First-principles data

Q: What does DFT-PBEsol give for GaAsSSe3 in #1?
A: The Hill shear modulus is 12.20 GPa, the Young's modulus E in the Hill approximation is 30.54 GPa, the νH is 0.252, the polycrystalline P-wave velocity is 2.844 km s⁻¹ and the shear sound speed (polycrystalline) is 1.639 km s⁻¹.

Task: estimate the DFT-HSE06 result for Rb2CuF5 in #123 (remark: not the ground state).
Answer: Hill shear modulus 14.66 GPa, Young's modulus E in the Hill approximation 36.91 GPa, elastic modulus C11 42.10 GPa, elastic modulus C12 6.18 GPa, elastic modulus C13 14.09 GPa and elastic modulus C33 98.31 GPa

Q: What does PET-MAD-S 1.6 (machine-learned potential) give for KRbLaBiSe4 in #10?
A: The Hill shear modulus is 18.87 GPa, the Young's modulus E in the Hill approximation is 47.61 GPa, the highest Gamma-point phonon wavenumber of the calculated cell is 157.9 cm^-1, the alloy formation enthalpy from the P2/m parent compounds Rb2LaBiSe4 and K2LaBiSe4 is 5.659 meV per atom, the νH is 0.262 and the polycrystalline P-wave velocity is 3.407 km s⁻¹.

Task: estimate the PET-MAD-S 1.6 (machine-learned potential) result for BaYPt2 in #38.
Answer: Hill shear modulus 19.83 GPa, Young's modulus E in the Hill approximation 50.67 GPa, νH 0.277, polycrystalline P-wave velocity 2.579 km s⁻¹, shear sound speed (polycrystalline) 1.432 km s⁻¹ and θD from elastic constants 159.3 K

Task: estimate the DFT-PBEsol result for In4NP2As in #25.
Answer: Hill shear modulus 30.86 GPa, Young's modulus E in the Hill approximation 81.27 GPa, νH 0.317, empirically estimated Vickers hardness 4.660 GPa, polycrystalline P-wave velocity 4.586 km s⁻¹ and shear sound speed (polycrystalline) 2.375 km s⁻¹

Q: What does SevenNet-l3i5 (machine-learned potential) give for BaOs2O6 in P-31m?
A: The Hill shear modulus is 28.86 GPa, the Young's modulus E in the Hill approximation is 77.58 GPa, the elastic modulus C11 is 179.4 GPa, the elastic modulus C12 is 115.4 GPa, the elastic modulus C13 is 44.19 GPa and the elastic modulus C33 is 81.61 GPa.

Task: estimate the PET-OMAD-S (machine-learned potential) result for SrLaAgSSe2 in #63.
Answer: Hill shear modulus 20.95 GPa, Young's modulus E in the Hill approximation 54.26 GPa, νH 0.295, polycrystalline P-wave velocity 3.547 km s⁻¹, shear sound speed (polycrystalline) 1.912 km s⁻¹ and θD from elastic constants 216.4 K

Task: estimate the MACE-MPA-0 (machine-learned potential) result for Y4SbS3 in #65.
Answer: Hill shear modulus 44.08 GPa, Young's modulus E in the Hill approximation 111.2 GPa, νH 0.261, polycrystalline P-wave velocity 5.175 km s⁻¹, shear sound speed (polycrystalline) 2.941 km s⁻¹ and θD from elastic constants 340.5 K

Q: What does PET-OMat-S (machine-learned potential) give for In2AlAs2Sb in Cm?
A: The Hill shear modulus is 25.82 GPa, the Young's modulus E in the Hill approximation is 65.79 GPa, the νH is 0.274, the empirically estimated Vickers hardness is 3.899 GPa, the polycrystalline P-wave velocity is 4.091 km s⁻¹ and the shear sound speed (polycrystalline) is 2.283 km s⁻¹.

Task: estimate the DFT-PBEsol result for Sc2SnS4 in C2/m.
Answer: Hill shear modulus 28.38 GPa, Young's modulus E in the Hill approximation 72.95 GPa, highest Gamma-point phonon wavenumber of the calculated cell 322.4 cm^-1, νH 0.285, polycrystalline P-wave velocity 5.188 km s⁻¹ and shear sound speed (polycrystalline) 2.844 km s⁻¹

Q: What does PET-OMat-S (machine-learned potential) give for PbSn2HgTe4 in #10?
A: The Hill shear modulus is 13.00 GPa, the Young's modulus E in the Hill approximation is 35.06 GPa, the νH is 0.349, the polycrystalline P-wave velocity is 2.756 km s⁻¹, the shear sound speed (polycrystalline) is 1.328 km s⁻¹ and the θD from elastic constants is 139.2 K.

Q: What does PET-OMat-S (machine-learned potential) give for Pt5Cu in P-62m?
A: The Hill shear modulus is 45.68 GPa, the Young's modulus E in the Hill approximation is 128.1 GPa, the elastic modulus C11 is 304.6 GPa, the elastic modulus C12 is 194.6 GPa, the elastic modulus C13 is 169.1 GPa and the elastic modulus C33 is 300.7 GPa.

Task: estimate the DFT-PBEsol result for Cu8SF6 in #148.
Answer: Hill shear modulus 5.71 GPa, Young's modulus E in the Hill approximation 16.67 GPa, elastic modulus C11 85.57 GPa, elastic modulus C12 55.96 GPa, elastic modulus C13 64.32 GPa and elastic modulus C33 74.30 GPa

Task: estimate the PET-OMat-S (machine-learned potential) result for Hf2Ta2C3N in #47.
Answer: Hill shear modulus 186.2 GPa, Young's modulus E in the Hill approximation 454.4 GPa, νH 0.220, polycrystalline P-wave velocity 6.175 km s⁻¹, shear sound speed (polycrystalline) 3.699 km s⁻¹ and θD from elastic constants 536.3 K

Task: estimate the DFT-r2SCAN result for BePbPAs in #24.
Answer: Hill shear modulus 42.45 GPa, Young's modulus E in the Hill approximation 104.7 GPa, νH 0.233, polycrystalline P-wave velocity 4.490 km s⁻¹, shear sound speed (polycrystalline) 2.649 km s⁻¹ and θD from elastic constants 311.4 K

Q: What does PET-OMAD-S (machine-learned potential) give for BaSnS3 in C2/m?
A: The Hill shear modulus is 19.01 GPa, the Young's modulus E in the Hill approximation is 49.32 GPa, the νH is 0.297, the polycrystalline P-wave velocity is 3.769 km s⁻¹, the shear sound speed (polycrystalline) is 2.026 km s⁻¹ and the θD from elastic constants is 229.6 K.

Task: estimate the PET-OMAD-S (machine-learned potential) result for CuZn2AlS4 in I-42m.
Answer: Hill shear modulus 33.84 GPa, Young's modulus E in the Hill approximation 89.08 GPa, elastic modulus C11 107.7 GPa, elastic modulus C12 66.33 GPa, elastic modulus C13 67.77 GPa and elastic modulus C33 108.6 GPa

Q: What does DFT-r2SCAN give for antiperovskite Sc3AlC in Pm-3m?
A: The Hill shear modulus is 90.11 GPa, the Young's modulus E in the Hill approximation is 210.4 GPa, the elastic modulus C11 is 233.3 GPa, the elastic modulus C12 is 41.64 GPa, the elastic modulus C44 is 86.49 GPa and the νH is 0.168.

Task: estimate the SevenNet-0 (machine-learned potential) result for Sc6TaSbO2 in Fm-3m.
Answer: Hill shear modulus 46.08 GPa, Young's modulus E in the Hill approximation 124.7 GPa, elastic modulus C11 214.2 GPa, elastic modulus C12 104.2 GPa, elastic modulus C44 40.92 GPa and νH 0.352

Task: estimate the PET-OMat-S (machine-learned potential) result for Sr3Mg2Cu2As4 in P-3m1.
Answer: Hill shear modulus 37.51 GPa, Young's modulus E in the Hill approximation 90.63 GPa, elastic modulus C11 115.3 GPa, elastic modulus C12 31.35 GPa, elastic modulus C13 24.90 GPa and elastic modulus C33 80.99 GPa

Task: estimate the PET-OMat-S (machine-learned potential) result for IrPSe in #198.
Answer: Hill shear modulus 112.7 GPa, Young's modulus E in the Hill approximation 278.0 GPa, elastic modulus C11 371.6 GPa, elastic modulus C12 74.74 GPa, elastic modulus C44 93.65 GPa and νH 0.233

Q: What does MACE-MPA-0 (machine-learned potential) give for Sr2ScSbO6 in #12?
A: The Hill shear modulus is 78.14 GPa, the Young's modulus E in the Hill approximation is 198.2 GPa, the νH is 0.268, the polycrystalline P-wave velocity is 6.751 km s⁻¹, the shear sound speed (polycrystalline) is 3.799 km s⁻¹ and the θD from elastic constants is 529.4 K.

Q: What does MACE-MPA-0 (machine-learned potential) give for Hf6Nb2CrIn3 in #65?
A: The Hill shear modulus is 38.91 GPa, the Young's modulus E in the Hill approximation is 104.5 GPa, the highest Gamma-point phonon wavenumber of the calculated cell is 173.2 cm^-1, the alloy formation enthalpy from the P4/mmm parent compounds Hf2CrIn and Hf2NbIn is 29.94 meV per atom, the νH is 0.343 and the polycrystalline P-wave velocity is 3.805 km s⁻¹.

Task: estimate the DFT-PBEsol result for Cd2HgS2Se in Imm2.
Answer: Hill shear modulus 16.30 GPa, Young's modulus E in the Hill approximation 44.69 GPa, νH 0.371, polycrystalline P-wave velocity 3.623 km s⁻¹ and shear sound speed (polycrystalline) 1.642 km s⁻¹

Task: estimate the MACE-MPA-0 (machine-learned potential) result for W2Cr3Si in #38.
Answer: Hill shear modulus 63.19 GPa, Young's modulus E in the Hill approximation 173.6 GPa, νH 0.374, polycrystalline P-wave velocity 5.195 km s⁻¹, shear sound speed (polycrystalline) 2.333 km s⁻¹ and θD from elastic constants 331.9 K

Task: estimate the MACE-MPA-0 (machine-learned potential) result for LuHOSe in #11.
Answer: Hill shear modulus 27.10 GPa, Young's modulus E in the Hill approximation 70.57 GPa, νH 0.302, polycrystalline P-wave velocity 3.683 km s⁻¹, shear sound speed (polycrystalline) 1.962 km s⁻¹ and θD from elastic constants 259.1 K

Q: What does MACE-MPA-0 (machine-learned potential) give for FePSe in #31 (remark: doubtful: it relaxed to a cell whose proportions differ from the given one's by over 8%)?
A: The Hill shear modulus is 97.55 GPa, the Young's modulus E in the Hill approximation is 226.8 GPa, the νH is 0.163, the polycrystalline P-wave velocity is 6.127 km s⁻¹, the shear sound speed (polycrystalline) is 3.889 km s⁻¹ and the θD from elastic constants is 525.5 K.

Q: What does PET-OMAD-S (machine-learned potential) give for Sn2Si3C4Ge in R3m?
A: The Hill shear modulus is 77.64 GPa, the Young's modulus E in the Hill approximation is 195.6 GPa, the elastic modulus C11 is 228.7 GPa, the elastic modulus C12 is 86.19 GPa, the elastic modulus C13 is 71.89 GPa and the elastic modulus C33 is 308.9 GPa.

Task: estimate the GFN1-xTB (tight binding) result for Zr3SeS2 in #155.
Answer: Hill shear modulus 33.15 GPa, Young's modulus E in the Hill approximation 83.88 GPa, highest Gamma-point phonon wavenumber of the calculated cell 218.4 cm^-1, alloy formation enthalpy from the P-6m2 parent compounds ZrS and ZrSe -12.76 meV per atom, νH 0.265 and polycrystalline P-wave velocity 4.304 km s⁻¹

Task: estimate the PET-OMat-S+D3(BJ) (machine-learned potential) result for Ba2ZrPdO6 in #225.
Answer: Hill shear modulus 89.70 GPa, Young's modulus E in the Hill approximation 224.6 GPa, elastic modulus C11 289.8 GPa, elastic modulus C12 81.51 GPa, elastic modulus C44 81.17 GPa and νH 0.252

Q: What does SevenNet-0 (machine-learned potential) give for CsZn2BO3Cl2 in #155?
A: The Hill shear modulus is 11.12 GPa, the Young's modulus E in the Hill approximation is 29.60 GPa, the elastic modulus C11 is 73.95 GPa, the elastic modulus C12 is 32.59 GPa, the elastic modulus C13 is 17.50 GPa and the elastic modulus C33 is 25.74 GPa.

Q: What does DFT (LDA) give for AgBiF4 in #123?
A: The Hill shear modulus is 27.16 GPa, the Young's modulus E in the Hill approximation is 74.44 GPa, the elastic modulus C11 is 155.9 GPa, the elastic modulus C12 is 81.85 GPa and the elastic modulus C13 is 68.86 GPa.